Computed values

crystal & symmetry & method & volume [Å³/atom] \\
\hline
ScBiO4 & P2/c & MACE-MPA-0+D3(BJ) (machine-learned potential) & 13 \\
Mg₄RhPd₂Au & R3̄m & GGA-PBEsol & 16 \\